1. germanium dioxide, slab model of the (001) surface, thickness of about 10 Å, with substitution of the outermost O by S: PBEsol mean distance to the nearest neighbour 1.912 Å, height between the outermost atoms 11.97 Å, distance from a replaced site to the nearest atom of the rest of the film 2.174 Å
2. potassium manganese mercury chloride (K₂MnHgCl₆) (space group P1̄), (110) surface, 10.8 Å thick: HSE06 (remark: not the ground state) mean distance to the nearest neighbour 2.521 Å, distance between the film's outermost nuclei 10.44 Å, shortest distance between two atoms 2.316 Å
3. (100)-oriented In₂Ga₃As₄Sb surface (space group I4̄m2), 6.3 Å thick: r²SCAN mean distance to the nearest neighbour 2.539 Å, distance between the film's outermost nuclei 5.208 Å, shortest distance between two atoms 2.455 Å
4. calcium nickel silicide (CaNi₄Si₂) (space group P4₂/mnm), (001) surface, 5.4 Å thick: r²SCAN mean distance to the nearest neighbour 2.345 Å, distance between the film's outermost nuclei 4.328 Å, shortest distance between two atoms 2.245 Å
5. (100)-oriented Hf₂Nb₃C₂N₃ surface (space group C2/m), 9.2 Å thick: r²SCAN mean distance to the nearest neighbour 2.096 Å, distance between the film's outermost nuclei 7.978 Å, shortest distance between two atoms 1.946 Å
6. thallium copper tin selenide (Tl₂Cu₂SnSe₄) (space group Fmm2), (110) surface, 16.0 Å thick: HSE06 mean distance to the nearest neighbour 2.601 Å, distance between the film's outermost nuclei 15.36 Å, shortest distance between two atoms 2.380 Å
7. ruthenium palladium oxide (RuPdO₄), slab model of the (010) surface, ~10 Å thick ({110} of the parent tetragonal lattice), outermost O replaced by C: PBEsol mean distance to the nearest neighbour 1.928 Å, height between the outermost atoms 8.702 Å, distance from a replaced site to the nearest atom of the rest of the film 1.834 Å
8. Sc-Fe-Zn compound Sc₅FeZn₄ (space group P4/mmm), (110) surface, 6.8 Å thick: PBEsol mean distance to the nearest neighbour 2.742 Å, distance between the film's outermost nuclei 4.720 Å, shortest distance between two atoms 2.503 Å
9. Y2ZnIn, (110) film, about 8 Å thick, with Cd for the outermost In: PBEsol mean distance to the nearest neighbour 3.071 Å, height between the outermost atoms 5.209 Å, distance from a replaced site to the nearest atom of the rest of the film 3.140 Å
10. Cs2CdGeTe4 (space group I-42m), (100) surface, 13.5 Å film: HSE06 mean distance to the nearest neighbour 2.924 Å, distance between the film's outermost nuclei 12.04 Å, shortest distance between two atoms 2.597 Å
11. (010)-oriented Pb₄SnS₄Se surface (space group Cm), 8.4 Å thick: HSE06 mean distance to the nearest neighbour 2.705 Å, distance between the film's outermost nuclei 6.831 Å, shortest distance between two atoms 2.597 Å
12. HfSn2S6 (space group P-31m), sheet, 3 layers: HSE06+D3 mean distance to the nearest neighbour 2.556 Å, height between the outermost atoms 15.21 Å, mean spacing of the layers 6.156 Å
13. tin disulfide (space group R3̄m), ultrathin sheet, 1 ML: HSE06+D3 mean distance to the nearest neighbour 2.559 Å, height between the outermost atoms 2.908 Å, lattice constant a 3.647 Å
14. Ga3NAsSb (space group Imm2), (010) surface, 7.8 Å film: r²SCAN mean distance to the nearest neighbour 2.201 Å, distance between the film's outermost nuclei 6.575 Å, shortest distance between two atoms 1.899 Å
15. hafnium aluminum phosphide (Hf₄AlP) (space group I422), (100) surface, 6.5 Å thick: r²SCAN mean distance to the nearest neighbour 2.654 Å, distance between the film's outermost nuclei 4.901 Å, shortest distance between two atoms 2.618 Å
16. VPt3Zn2, (110) film, about 8 Å thick ({110} on the underlying tetragonal axes), with Au for the outermost Pt: PBEsol mean distance to the nearest neighbour 2.610 Å, height between the outermost atoms 6.352 Å, distance from a replaced site to the nearest atom of the rest of the film 2.631 Å
17. NaAcTe2 (space group R-3m), (11-20) surface, 9.4 Å film: HSE06 mean distance to the nearest neighbour 3.160 Å, distance between the film's outermost nuclei 7.314 Å, shortest distance between two atoms 3.114 Å
18. Ag-Cu compound Ag₂Cu₅ (space group R3̄m), (0001) surface, 14.8 Å thick: r²SCAN mean distance to the nearest neighbour 2.551 Å, distance between the film's outermost nuclei 12.32 Å, shortest distance between two atoms 2.493 Å
19. Pt2NiAgAl6 (space group P3m1), (11-20) surface, 8.4 Å film: r²SCAN mean distance to the nearest neighbour 2.476 Å, distance between the film's outermost nuclei 6.514 Å, shortest distance between two atoms 2.324 Å
20. Y-Au-Zn compound Y₃AuZn₂ (space group P3̄m1), (112̄0) surface, 10.0 Å thick: r²SCAN mean distance to the nearest neighbour 2.958 Å, distance between the film's outermost nuclei 7.641 Å, shortest distance between two atoms 2.888 Å
21. (112̄0)-oriented Ti₂CAs surface (space group R3̄m), 6.3 Å thick: r²SCAN mean distance to the nearest neighbour 2.174 Å, distance between the film's outermost nuclei 5.630 Å, shortest distance between two atoms 2.013 Å
22. lanthanum palladium gallium germanide (LaPd₂GaGe) (space group P4/nmm), (100) surface, 4.3 Å thick: r²SCAN mean distance to the nearest neighbour 2.554 Å, distance between the film's outermost nuclei 2.857 Å, shortest distance between two atoms 2.457 Å
23. Fe-Ni-Al compound Fe₅NiAl₆ (space group Cmmm), (010) surface, 18.1 Å thick: PBEsol mean distance to the nearest neighbour 2.439 Å, distance between the film's outermost nuclei 16.54 Å, shortest distance between two atoms 2.401 Å
24. Ti-Al compound TiAl₅ (space group C2/m), (100) surface, 11.7 Å thick: r²SCAN mean distance to the nearest neighbour 2.759 Å, distance between the film's outermost nuclei 9.338 Å, shortest distance between two atoms 2.736 Å
25. (112̄0)-oriented lanthanum platinum bismuthide surface (space group P6₃mc), 4.7 Å thick: r²SCAN mean distance to the nearest neighbour 2.821 Å, distance between the film's outermost nuclei 3.401 Å, shortest distance between two atoms 2.818 Å
26. PdAgS4 (space group P2/c), (010) surface, 7.7 Å film: r²SCAN mean distance to the nearest neighbour 2.164 Å, distance between the film's outermost nuclei 6.796 Å, shortest distance between two atoms 2.046 Å
27. cesium rhodium arsenide (CsRh₂As₂) (space group I4/mmm), (101) surface, 7.7 Å thick: r²SCAN mean distance to the nearest neighbour 2.646 Å, distance between the film's outermost nuclei 6.664 Å, shortest distance between two atoms 2.331 Å
28. Y2ZnAl (space group P4/mmm), (110) surface, 10.0 Å film: r²SCAN mean distance to the nearest neighbour 3.067 Å, distance between the film's outermost nuclei 7.750 Å, shortest distance between two atoms 3.036 Å
29. barium rhodium germanide (BaRh₂Ge₂) (space group I4/mmm), (101) surface, 3.9 Å thick: r²SCAN mean distance to the nearest neighbour 2.570 Å, distance between the film's outermost nuclei 3.199 Å, shortest distance between two atoms 2.350 Å
30. uranium vanadium carbide (UVC₂) (space group Pnma), (100) surface, 11.0 Å thick: PBEsol mean distance to the nearest neighbour 2.073 Å, distance between the film's outermost nuclei 9.955 Å, shortest distance between two atoms 1.894 Å
31. (010)-oriented AcCN₂F surface (space group P2₁/m), 6.2 Å thick: r²SCAN mean distance to the nearest neighbour 1.687 Å, distance between the film's outermost nuclei 5.198 Å, shortest distance between two atoms 1.222 Å
32. Mg3AuAg2 (space group P4/mmm), (101) surface, 9.3 Å film: r²SCAN mean distance to the nearest neighbour 2.780 Å, distance between the film's outermost nuclei 8.085 Å, shortest distance between two atoms 2.701 Å